First-principles data

Within r²SCAN, a chemically disordered alloy of Sc2Ge1.3Si0.7O7 (#12) is found to have a mean separation between nearest-neighbor germanium and oxygen atoms of 1.74 Å and a mean separation between nearest-neighbor silicon and oxygen atoms of 1.63 Å.
Al_Sn in tetragonal Cu2ZnSnS4 (#82) (at the chemical potential limit most favorable to the defect) was studied in r2SCAN with HSE06 band edges, where its formation energy at the VBM for charge state 0 equals 0.90 eV and its formation energy at the VBM for charge state -1 equals 0.96 eV.
V_N in monoclinic La3ONS2 (#12) was studied in r2SCAN with HSE06 band edges (remark: further charges may be stable), where its (2+/3+) defect level above the top of the valence band equals 1.39 eV, its (2+/3+) defect level below the bottom of the conduction band equals 1.54 eV, its (+/2+) defect level above the top of the valence band equals 2.40 eV and its (+/2+) defect level below the bottom of the conduction band equals 0.52 eV.
Within r2SCAN+rVV10, rhombohedral BiInTe2(01-12) (#160) (outermost layer half a plane of In, subsurface Te) is found to have a mean surface energy γ of 0.42 J/m^2 and a tensile surface stress averaged over both faces and all in-plane directions of 0.1 N/m.
Within r²SCAN, monoclinic Bi3In5S12(100) (#12) (outermost layer S, subsurface S and In) is found to have a surface relaxation Δz of the outer S atoms (relative to the slab center, outward positive) of 0.05 Å.
The (10-10) surface of Ir2Al5 (P63/mmc) (ending in Al over 2 Ir) was studied in r²SCAN, where its work function equals 4.3 eV.
orthorhombic Cs2PdBi2(010) (#63) (outermost layer Cs, subsurface Cs and 2 Bi, from the bulk band edges) was studied in r2SCAN+rVV10, where its ionization potential equals 2.5 eV.
Within r2SCAN+rVV10 with HSE06 band edges, F_O in orthorhombic CrO3 (#40) (Wyckoff position 4b at (0.25, 0.28, 0.13)) is found to have a number of unpaired electrons (q = +1) of 0.00 and a number of unpaired electrons (q = 0) of 1.
Within r²SCAN, the (100) surface of LiInNb3Cl9 (P-1) (ending in Li over In, from the bulk band edges) is found to have an ionization potential of 5.0 eV.
Within HSE06, trigonal Cr2S3(10-10) (#163) (outermost layer Cr3S4, subsurface Cr2S4, from the bulk band edges) is found to have an ionization potential of 6.5 eV.
Pd interstitial migration in SiC (3C, neutral charge state) was studied in HSE06 (remark: this method missed its lab check), where its E_m (3D) equals 1.94 eV.
Within HSE06, orthorhombic SrCu2S2(100) (#62) (outermost layer Cu, subsurface Cu and S, from the bulk band edges) is found to have a conduction band minimum below the vacuum level of 3.3 eV.
Within r²SCAN, a chemically disordered alloy of LuxBi1−xVO4 (x = 0.125) (#141) is found to have a mean separation between nearest-neighbor lutetium and oxygen atoms of 2.35 Å and a mean separation between nearest-neighbor bismuth and oxygen atoms of 2.44 Å.
Within r2SCAN+rVV10, triclinic TeSO5(001) (#2) (outermost layer O (out of SO), subsurface O, O, S (out of SO) and O) is found to have a surface relaxation Δz of the outer O atoms (relative to the slab center, outward positive) of 0.18 Å.
Within r²SCAN, the (010) surface of La5Ti5O17 (Pnnm) (ending in O over LaO) is found to have an average surface stress (f_xx + f_yy)/2 (positive in tension) of 1.2 N/m.
monoclinic Ca2Ta2O7(010) (#12) (outermost layer Ca, subsurface 2 O, from the bulk band edges) was studied in HSE06, where its conduction band minimum below the vacuum level equals 0.7 eV.
cubic Au3TaTe4(100) (#215) (outermost layer half a plane of Au, subsurface 2 Te) was studied in r2SCAN+rVV10, where its surface relaxation Δz of the outer Au atoms (relative to the slab center, outward positive) equals -0.38 Å.
Cd_Te in rhombohedral MgCd4Te5 (#160) (on the 3a site, fractional coordinates 0, 0, 0.75) was studied in r2SCAN+rVV10 with HSE06 band edges (remark: further charges may be stable), where its ZPL position for electron capture by a center of charge +2 equals 0.90 eV, its d_FC (electron capture, initial charge state +2) equals 0.66 eV, its mean phonon energy ħω for electron capture at q = +2 equals 9 meV, its lower bound on the Huang–Rhys factor S for electron capture in charge state +2 equals 72.9 and its classical ΔE_b for nonradiative electron capture at charge +2 equals 0.02 eV.
Within DD-RSH-CAM, H_O in cubic In2O3 (remark: further charges may be stable) is found to have a (0/+) defect level above the top of the valence band of 3.67 eV and a (0/+) defect level below the bottom of the conduction band of 0.03 eV.
Within r²SCAN, the (10-2) surface of SrInTaO5 (C2/c) (ending in O over O and SrInTaO, from the bulk band edges) is found to have an ionization potential of 5.9 eV.
Within r2SCAN with HSE06 band edges, Si_As in rhombohedral NaHf2(AsO4)3 (#167) (remark: further charges may be stable) is found to have a (-/0) defect level above the top of the valence band of 1.78 eV and a (-/0) defect level below the bottom of the conduction band of 4.42 eV.
V_O in monoclinic Na2CaP2S6·8H2O (#15) (8f (0.18, 0.17, 0.82), at equilibrium with the competing phases the host would decompose into) was studied in r2SCAN+rVV10 with HSE06 band edges (remark: further charges may be stable), where its formation energy at the VBM for charge state +2 equals -1.21 eV, its formation energy at the VBM for charge state +1 equals 0.27 eV and its formation energy at the VBM for charge state 0 equals 0.43 eV.
Within r²SCAN, V_Th[0] in cubic Th3Au3Pb4 (#220) (at the Th-rich extreme) is found to have a formation energy E_f of 3.8 eV.
trigonal Sr3Te2Se(10-10) (#164) (outermost layer half a plane of SrSe, subsurface SrTe, from the bulk band edges) was studied in HSE06, where its conduction band minimum below the vacuum level equals 2.3 eV.